V-doped InGaZnO4 (R3m, 11.1% of In sites substituted, 1.4×10²¹ cm⁻³), crystalline, Ga and Zn in distinct layers, ordered neutral dopants, lattice constants fixed at pristine r2SCAN values, dopant site symmetry m, SOC neglected
functional: HSE06 on r2SCAN geometries
remark: not checked against measurements; another form is close in energy, and other methods may prefer it; the relaxation didn't fully converge; other states lie between the host-like edges
calculated bandgap shift upon doping, measured between the host-like band edges: 0.101 eV
energy separation of filled and empty bands in the doped crystal at the calculated k-points: 1.963 eV

heavily doped AlAs (F-43m) with 3.12% substitution of Al by Zn ([Zn] = 6.8×10²⁰ cm⁻³), periodic charge-neutral doping, pristine r2SCAN lattice constants, SOC not included
functional: TASK on r2SCAN geometries
remark: the same calculation in HSE06 missed its lab check
calculated bandgap shift upon doping, measured between the host-like band edges: -0.054 eV